With r2SCAN+rVV10, we obtain for the etch step CHF3(g) → CHF2 (on 1 Hf and 1 O) + F (on 2 Hf) (CHF3 breaking its C-F bond) on clean (001)-oriented slab of monoclinic HfO2 (lateral cell area of 1.06 nm²) (remark: the surface is metastable, as it has a lower form) a q_Bader(Hf, reacting atom) at the TS of 2.71 e, a q_Bader(O, reacting atom) at the TS of -1.32 e, a q_Bader(C, reacting atom) at the TS of 1.50 e and a q_Bader(F, reacting atom) at the TS of -0.72 e.

Calculations on the reaction HfCl4 → HfCl3* + Cl* at a full inhibitor layer of diethyl sulfide (bound by Et2S → C2H5S* + C2H5*; 2.5 per nm²), less one molecule per cell, on bare (0001) face of ruthenium (lateral cell area: 1.57 nm²) with r2SCAN+rVV10 (remark: an unconfirmed saddle) yield a q_Bader of the reacting Hf atom at the transition state of 2.12 e and a q_Bader of the reacting Cl atom at the transition state of -0.57 e.

Calculations on the reaction N-Hf(NH2)(NMe2)2* + NH3 → N-Hf(NH2)2(NMe2)* + HNMe2 (co-reactant's ligand exchange; following N-H* + Hf(NMe2)4 → N-Hf(NMe2)3* + HNMe2 and then N-Hf(NMe2)3* + NH3 → N-Hf(NH2)(NMe2)2* + HNMe2; the grafted Hf is bonded to one NH and one NH2 of the surface) on beta-Si3N4 (0001) surface, 6.0 NH2/nm² + 6.0 NH/nm² (1.50 nm² slab cell) with r2SCAN+rVV10 yield a Bader charge of reacting Hf (TS) of 2.51 e and a Bader charge of reacting H (TS) of 0.49 e.

With r2SCAN+rVV10, we obtain for the ligand transfer F* + AlCl(CH3)2 → Cl* + AlF(CH3)2, which hands Cl to a top Hf atom (originally bonded to 6 F) on HfF4 (100) (lateral cell area of 1.52 nm²) a q_Bader(Hf, reacting atom) at the TS of 2.88 e, a q_Bader(F, reacting atom) at the TS of -0.85 e, a q_Bader(Al, reacting atom) at the TS of 2.41 e and a q_Bader(Cl, reacting atom) at the TS of -0.66 e.

With r2SCAN+rVV10, we obtain for the reaction HfCpCl3 → Hf(C5H5)Cl2* + Cl* (HfCpCl3 = trichloro(cyclopentadienyl)hafnium) at a full inhibitor layer of butanethiol (bound by BuSH → C4H9* + S* + ½ H2; 2.7 per nm²), less one molecule per cell, on bare W(110) (1.48 nm² cell) a q_Bader of the reacting Hf atom at the transition state of 1.87 e and a q_Bader of the reacting Cl atom at the transition state of -0.66 e.

Calculations on the reaction O-HfCl3* + iPrOH → O-HfCl2(OiPr)* + HCl (co-reactant's ligand exchange; following O-H* + HfCl4 → O-HfCl3* + HCl; the grafted Hf is bonded to one O and one OH of the surface) on hydroxylated (101) surface of α-cristobalite SiO2, 4.9 OH nm⁻², all single silanols (1.63 nm² slab cell) with r2SCAN+rVV10 yield a Bader charge of reacting Hf (TS) of 2.61 e, a Bader charge of reacting Cl (TS) of -0.69 e, a Bader charge of reacting O (TS) of -1.21 e and a Bader charge of reacting H (TS) of 0.58 e.

Calculations on the reaction HfCl3* → HfCl2* + Cl* (further dissociation; following HfCl4 → HfCl3* + Cl*; the grafted Hf is bonded to three O of the surface) on clean TiO2 anatase (101) (1.16 nm² slab cell) with r2SCAN+rVV10 yield a Bader charge of reacting Hf (TS) of 2.60 e and a Bader charge of reacting Cl (TS) of -0.58 e.

With r2SCAN+rVV10, we obtain for the reaction HfCp(NMe2)3 → Hf(C5H5)(NMe2)2* + NMe2* (HfCp(NMe2)3 = (cyclopentadienyl)tris(dimethylamido)hafnium) on bare (111) face of copper (lateral cell area: 0.88 nm²) (remark: crowded by its periodic images) a q_Bader of the reacting Hf atom at the transition state of 2.19 e and a q_Bader of the reacting N atom at the transition state of -1.11 e.

Calculations on the reaction HfCl4 → HfCl3* + Cl* at a full inhibitor layer of 3-hexyne (bound by hexyne → C6H9* + ½ H2; 3.3 per nm²), less one molecule per cell, on bare (110) face of molybdenum (lateral cell area: 1.54 nm²) with r2SCAN+rVV10 yield a q_Bader of the reacting Hf atom at the transition state of 1.99 e and a q_Bader of the reacting Cl atom at the transition state of -0.65 e.

With r2SCAN+rVV10, we obtain for the reaction N-H* + Hf(MeCp)2Me2 → N-Hf(MeCp)Me2* + MeCpH (Hf(MeCp)2Me2 = dimethylbis(methylcyclopentadienyl)hafnium) on AlN(0001) with 75% of the surface Al atoms bearing NH2 and 25% bearing NH3 (lateral cell area: 1.00 nm²) (remark: crowded by its periodic images; the polar slab has an unscreened field) a q_Bader of the reacting Hf atom at the transition state of 2.25 e.

With r2SCAN+rVV10, we obtain for the reaction N-H* + Hf(NMe2)4 → N-Hf(NMe2)3* + HNMe2 (first ligand exchange) on TiN(111), with a full layer of NH in the places of the next N (0.93 nm² slab cell) (remark: crowded by its periodic images) a Bader charge of reacting Hf (TS) of 2.46 e.

Calculations on the reaction HfCl4 → HfCl3* + Cl* at a full inhibitor layer of aniline (bound by aniline → C6H6N* + ½ H2; 2.0 per nm²), less one molecule per cell, on bare (0001) face of cobalt (lateral cell area: 1.47 nm²) with r2SCAN+rVV10 (remark: an unconfirmed saddle) yield a q_Bader of the reacting Hf atom at the transition state of 2.04 e and a q_Bader of the reacting Cl atom at the transition state of -0.64 e.

Calculations on the reaction Hf(NMe2)4 → Hf(NMe2)3* + NMe2* (dissociative adsorption) on Pt(111) surface, no adsorbates or surface termination groups (1.07 nm² slab cell) with r2SCAN+rVV10 (remark: crowded by its periodic images; its electronic state is in doubt; the saddle covers only a later part of the step) yield a Bader charge of reacting Hf (TS) of 2.31 e and a Bader charge of reacting N (TS) of -0.97 e.